Computed values

Within DFT (r2SCAN), PdCu6Ga (space group P-6m2) is found to have a product of resistivity and electron mean free path along the least favourable axis of 11.5 ×10⁻¹⁶ Ω m².
trigonal Cr4VTe8 (space group P-3m1) was studied in r²SCAN+rVV10, where its orbital-resolved DOS at EF for Cr 3d (eV⁻¹ per Cr atom) equals 0.23, its orbital-resolved DOS at EF for V 3d (eV⁻¹ per V atom) equals 0.59, its orbital-resolved DOS at EF for Te 5s (eV⁻¹ per Te atom) equals 0.012 and its orbital-resolved DOS at EF for Te 5p (eV⁻¹ per Te atom) equals 0.27.
Within r²SCAN+rVV10, tetragonal CsLiS (space group P4/nmm) is found to have an E(VB) − E(VB−1) of 0.00 eV.
tetragonal HfPtAu (space group P4/mmm) was studied in DFT (r2SCAN), where its reflectance dip wavelength equals 680 nm and its dip reflectivity R_dip equals 35 %.